Simulation summary

With PBEsol, we obtain for SnRu2Mg2(1 0 0) surface (space group P4/mbm) (9.9 Å film) a density of states within about 0.2 eV of the Fermi level of 0.977 states/eV per atom.
Calculations on ordered HfAs0.5P0.5(10-10) surface (space group R-3m) (6.4 Å film) with LDA yield a density of states within about 0.2 eV of the Fermi level of 0.530 states/eV per atom.
With PBEsol, we obtain for NbZrCAs(11-20) surface (space group P-3m1) (8.4 Å film) a density of states within about 0.2 eV of the Fermi level of 0.392 states/eV per atom.
With vdW-DF3-opt1, we obtain for La4SrSe5 (space group I4/mmm) a density of states within about 0.2 eV of the Fermi level of 0.521 states/eV per atom.